DFT results

Q: What does HSE06 give for a Cl dopant on a N site (Cl_{N}) in 2H-aluminum nitride (net spin 1 μB at charge +1 and 0 μB at charge 0, in a metastable form at charge 0) (remark: such barriers missed their lab check, and real ones can be far lower)?
A: The classical capture barrier from the configuration-coordinate curves (electron capture at charge +1) is 0.08 eV and the Marcus capture barrier (electron capture at charge +1) is 0.09 eV.

Task: estimate the HISS result for N on Si's site next to S on Si's site in diamond cubic Si in Fd-3m (net spin 0 μB at charge +1 and 1 μB at charge 0) (remark: depends on the cell's size; such barriers missed their lab check, and real ones can be far lower).
Answer: classical capture barrier from the configuration-coordinate curves (electron capture at charge +1) 0.04 eV and Marcus capture barrier (electron capture at charge +1) 0.03 eV